Simulation summary

r²SCAN+rVV10 run on RhInF6 in C2/m, No. 12, temperature: 300 K finished: κL along a = 3.5 W/(m·K), b-axis lattice thermal conductivity = 1.1 W/(m·K), κL,c = 3.0 W/(m·K)
r2SCAN meta-GGA run on ordered Hf0.75Zr0.25O2 in P-1, No. 2, temperature: 600 K finished: κ_lat = 4.9 W/(m·K), κL (isotopically pure) = 4.9 W/(m·K), lattice thermal conductivity at a crystallite size of 100 nm = 3.9 W/(m·K), lattice thermal diffusivity (D_lat) = 1.5 mm²/s, CV = 3.30 MJ/(m³ K), specific-heat-weighted anharmonic phonon linewidth in percent of frequency = 3.4
r2SCAN meta-GGA run on AgYGe in F-43m, No. 216, temperature: 600 K (remark: metallic, and in good metals electrons carry most of the heat; the lattice part leaves out scattering by electrons, so may be too high) finished: κ_lat = 1.9 W/(m·K), κL (isotopically pure) = 1.9 W/(m·K), lattice thermal conductivity at a crystallite size of 100 nm = 1.2 W/(m·K), lattice thermal diffusivity (D_lat) = 1.1 mm²/s, CV = 1.81 MJ/(m³ K), specific-heat-weighted anharmonic phonon linewidth in percent of frequency = 3.4
r²SCAN+U run on VIn2O5 in Pna21, No. 33, temperature: 600 K finished: κL along a = 2.9 W/(m·K), b-axis lattice thermal conductivity = 2.4 W/(m·K), κL,c = 3.3 W/(m·K)